Calculated properties

Crystal	Space group	Case	Method	Net moment [μB/atom]	experiment
PdFe	R-3m, No. 166	(11-20)-oriented surface, 6.8 Å thick layer	PBE	1.7	-
CoAl	-	(110) film, about 10 Å thick, with Ga for the outermost Al	PBEsol	0.0	-
gamma-nickel	-	-	PBEsol	0.6	saturation moment per atom 0.604 μB (fcc)
Mn3Sn	P63/mmc, No. 194	-	PBE	1.3	-